Computed values

- L12 TiIr3, Rh_Ti, 1 in 8: HSE06 (remark: doubtful: it includes the strain energy of another functional's geometry) substitution energy 3.93 eV
- Na2ZnSn2S6 (Fdd2), Li_Na, 1 in 8: HSE06 substitution energy 0.12 eV
- K4Ta3NbO12 (R-3m), Sr_K (site 1 of 2), 1 in 8: MACE-MPA-0 (machine-learned potential) substitution energy -2.58 eV
- Ti2VAu (P4_2/mmc), Mn_Ti, 1 in 16: HSE06 (remark: doubtful: it includes the strain energy of another functional's geometry) substitution energy -2.13 eV
- purple plague (AuAl2) (Fm-3m), Sc_Au, 1 in 16: HSE06 (remark: doubtful) substitution energy 2.40 eV
- YV2Pd9 (P4/mmm), Au_Pd (site 2 of 4), 1 in 18: PET-OMat-S (machine-learned potential) substitution energy 0.22 eV
- ilmenite-type ZnSiO3 (R-3), Ta substituting for Zn, 1 in 8: AM05 (remark: doubtful: it includes the strain energy of another functional's geometry) substitution energy 2.71 eV
- Cs2LiAlCl6 (Fm-3m), Si_Al, 1 in 4: LDA (remark: doubtful: it includes the strain energy of another functional's geometry) substitution energy 3.31 eV
- Bi4As3 (R-3m), Sb_Bi (3-fold site), 1 in 16: MACE-MPA-0 (machine-learned potential) (remark: doubtful: it relaxed to a cell whose proportions differ from the given one's by over 8%) substitution energy -0.12 eV
- CoPtNi2 (P4mm), Al_Pt, 1 in 8: PBEsol substitution energy -1.72 eV
- rhombohedral MoB2, Ru_Mo, 1 in 8: HSE06 substitution energy 1.04 eV
- SnGe5S3Te3 (P1), Ga substituting for Ge (site 3 of 5), 1 in 10: PBEsol substitution energy -0.11 eV
- InAl4P2As3 (I-4m2), Ti_In, 1 in 5: r²SCAN+rVV10 substitution energy -0.15 eV
- PtPd2Al (I4/mcm), Ag_Pt, 1 in 8: PET-OMat-S (machine-learned potential) substitution energy 0.54 eV
- MgHf2C (R-3m), Si substituting for C, 1 in 13: HSE06 substitution energy 2.70 eV
- Zr2TaRh (P4/mmm), Sn_Ta, 1 in 8: BEEF-vdW (remark: doubtful: it includes the strain energy of another functional's geometry) substitution energy -0.79 eV
- RhCu2 (P-3m1), Co substituting for Rh, 1 in 9: r²SCAN+rVV10 substitution energy -0.01 eV
- CaBi2TiO6 (R3), Sb_Bi (3-fold site), 1 in 6: PET-OMat-S+D3(BJ) (machine-learned potential) substitution energy 0.05 eV
- SrCaPb (Pnma), In_Pb, 1 in 8: PBEsol substitution energy 0.97 eV
- In5GaN6 (P2), Zn substituting for In (site 2 of 3), 1 in 10: r2SCAN substitution energy 1.46 eV
- Au8AgZn5 (I-4), In substituting for Zn (site 1 of 2), 1 in 10: HSE06 (remark: doubtful) substitution energy 0.30 eV
- Y2Pt3Cu (P63/mmc), Ta substituting for Y, 1 in 12: AM05 (remark: doubtful: it includes the strain energy of another functional's geometry) substitution energy 2.60 eV
- TaNi4Cu (F-43m), Fe substituting for Ni, 1 in 16: HSE06 (remark: doubtful: it includes the strain energy of another functional's geometry) substitution energy -0.40 eV
- SnSb2Te4 (R-3m), Hg_Sb, 1 in 8: vdW-DF-C09 (remark: doubtful: it includes the strain energy of another functional's geometry) substitution energy 0.06 eV
- NbVO5 (Pnma), Ta_V, 1 in 4: r2SCAN substitution energy -1.18 eV
- A15 Nb3Ge (Pm-3n), Al substituting for Nb, 1 in 24: PET-OMAD-S (machine-learned potential) substitution energy 0.18 eV
- Zr3Sn (Pm-3m), In substituting for Sn, 1 in 8: r²SCAN+SOC (remark: doubtful: it includes the strain energy of another functional's geometry) substitution energy 0.40 eV
- TiNbCo6 (Fm-3m), Hf_Ti, 1 in 4: PBEsol substitution energy 0.25 eV
- SrBi2O4 (C2/m), P substituting for O (site 2 of 4), 1 in 16: rVV10 substitution energy 4.75 eV
- chalcopyrite CuInS2, Ru_In, 1 in 8: r2SCAN substitution energy 2.18 eV
- InGa4BP6 (P3m1), Sn_P (site 5 of 6), 1 in 24: PBEsol (remark: doubtful) substitution energy 2.18 eV
- Zr5Ga4 (P6_3/mcm), Pb_Ga (8-fold site), 1 in 16: TM (remark: doubtful: it includes the strain energy of another functional's geometry) substitution energy 1.74 eV